DFT results

Q: What does B3LYP-D4/C-PCM with no outer waters give for the [Bi(HSO4)(H2O)7]²⁺ complex in water (dodecahedral, singlet, ligand bound by 1 sulfuryl O, protonated at sulfuryl O; ligand, in any protonation state: sulfate)?
A: The bond length from Bi to the ligand's sulfuryl O is 2.483 Å, the shortest bond length from Bi to water is 2.465 Å and the longest bond length from Bi to water is 2.634 Å.